Simulation summary

Calculations on Cs₂PuSe₂Cl₂ (space group I4/mmm) with r²SCAN+rVV10 yield a sizes of spin moments (with spin-orbit coupling, Pu) of 3.92 μB, a sizes of spin moments (with spin-orbit coupling, Se) of 0.13 μB and a net spin moment (with spin-orbit coupling) of 3.85 μB per formula unit.
Calculations on NiBi3 (space group Pnma) with r²SCAN+rVV10 yield a bulk modulus of 40 GPa.
With r2SCAN, we obtain for RbIrIO₆ (space group P312) a mean electron effective mass of 7.20 m_e.
Calculations on Ca5Cu2Cd (space group I4/mcm) with r2SCAN yield a mean Bader basin volume (Ca) of 18.1 Å³, a mean Bader basin volume (Cu) of 37.4 Å³ and a mean Bader basin volume (Cd) of 64.4 Å³.
Calculations on Co₆OF₁₁ (space group P1) with r²SCAN+U yield a Curie Weiss temperature of -167 K and a magnon bandwidth of 41 meV.
With r2SCAN, we obtain for La₂Mg₄RhPd intermetallic (space group Amm2) a states at the Fermi level of 0.60 per eV per atom.
Calculations on RbCuMnSe₂ (rubidium copper manganese selenide) (space group I-4m2) with r2SCAN yield a volume of 24.0 Å³/atom.
Calculations on Ca₂V₃O₈ (calcium vanadium oxide) (space group P6₃) with r²SCAN+U yield a mean Bader basin volume (Ca) of 12.7 Å³, a mean Bader basin volume (V) of 7.1 Å³ and a mean Bader basin volume (O) of 14.4 Å³.